Simulation summary

crystal	symmetry	method	remark	lowest optical phonon at the zone centre (negative if imaginary) [cm⁻¹]
tetragonal La4RhPd	P4/mcc, no. 124	DFT-PBEsol	-	23.70
orthorhombic BaZnSe2	Pnma, no. 62	DFT-PBEsol	-	36.14
cubic Hf6In2S	Fm-3m, no. 225	DFT-PBEsol	-	66.10
tetragonal TlInF3	I4/mmm, no. 139	SevenNet-l3i5 (machine-learned potential)	-	15.86
tetragonal IrAuSn4	P4/mmm, no. 123	DFT-PBEsol	-	62.35
tetragonal Mn4Al3	I4/mmm, no. 139	DFT-PBEsol	-	143.9
orthorhombic Fe3Co2Pt4Ni	Pmm2, no. 25	EAM (force field)	-	29.75
orthorhombic Ti6CrGa5	Immm, no. 71	SevenNet-0 (machine-learned potential)	-	29.67
orthorhombic SrPb2F6	Immm, no. 71	SevenNet-l3i5+D3(BJ) (machine-learned potential)	-	55.54
orthorhombic Zr2Zn3	Cmcm, no. 63	MACE-MPA-0 (machine-learned potential)	-	55.30
BaAu3Si	I4mm	PET-OMat-S (machine-learned potential)	-	28.86
rhombohedral SrMgZn2	R-3m, no. 166	DFT (LDA)	-	89.91
rhombohedral TiNb3CN3	R3m, no. 160	SevenNet-0 (machine-learned potential)	-	83.36
rhombohedral IrRh2Pt	R-3m, no. 166	DFT-PBEsol	-	67.40
tetragonal CrBO4	I-4, no. 82	SevenNet-l3i5 (machine-learned potential)	-	143.7
trigonal YScAu2Ga2	P-3m1, no. 164	DFT-PBEsol	-	37.29
monoclinic LaTaN2O	P21/m, no. 11	DFT-PBEsol	-	51.90
monoclinic Bi3SbS2Te4	Pm, no. 6	rVV10	-	16.90
triclinic AuSbS2	P-1, no. 2	DFT-PBEsol	-	27.10
monoclinic Hf2PdSi2	C2/m, no. 12	PET-OMat-S (machine-learned potential)	-	88.26
Ba4SbBr5	C2/m	DFT-PBEsol	-	19.20
monoclinic ThTlTe2Br	P21/m, no. 11	PET-OMat-S (machine-learned potential)	-	16.07
monoclinic Ca2PtAs2	C2/m, no. 12	DFT-PBEsol	-	32.34
orthorhombic Nb6Mo5Mn	Immm, no. 71	DFT-PBEsol	-	136.3
hexagonal ZrTa2	P63/mmc, no. 194	PET-MAD-S 1.6 (machine-learned potential)	-	75.23
rhombohedral Ag6Cu	R-3m, no. 166	PET-MAD-S 1.6 (machine-learned potential)	-	32.65
hexagonal Sc3CoGa3Sn2	P-62m, no. 189	MACE-MPA-0 (machine-learned potential)	-	87.19
tetragonal Sc8Ta	I4/mmm, no. 139	DFT-PBEsol	-	106.8
triclinic Mg4In5Ga	P-1, no. 2	PET-OMat-S (machine-learned potential)	-	36.29
monoclinic Cu2InSe2S	Cc, no. 9	PET-OMat-S (machine-learned potential)	-	49.73
cubic PdAgZnIn	F-43m, no. 216	GAM	-	116.6
orthorhombic IrIn2BiO8	Cmmm, no. 65	DFT-PBEsol	not the ground state	72.18